Computed values

At the MS1 level, Cu$_{8}$Sb(1 1 0) surface (space group I4/mmm) (11.0 Å thick film) shows a calculated energy gap of 0.00 eV. According to HSE12s, GaAl$_{2}$As$_{2}$Sb(0 1 0) surface (space group Imm2) (6.2 Å thick film) has a calculated energy gap of 0.41 eV. According to DFT-HSE06, InGa$_{3}$P$_{3}$Sb (space group Cm) has a calculated energy gap of 0.35 eV. At the WC level, Y$_{2}$TaNbN$_{4}$O$_{2}$ (space group Pm) shows a calculated energy gap of 2.23 eV. According to DFT-HSE06, La$_{2}$PdZn (space group P2$_{1}$/m) has a calculated energy gap of 0.00 eV. According to DFT-PBEsol, UCoSn(10-10) surface (space group P-62m) (6.0 Å thick film) has a calculated energy gap of 0.00 eV. In experiments on bulk UCoSn (ZrNiAl type, P-62m), the band gap is 0 eV (a metal, no gap). At the TM level, MgRu$_{2}$Sn$_{2}$(1 0 0) surface (space group P4/mbm) (11.2 Å thick film) shows a calculated energy gap of 0.00 eV. According to DFT-HSE06, Mg8Pd2Sn3 (space group Cmmm) has a calculated energy gap of 0.00 eV.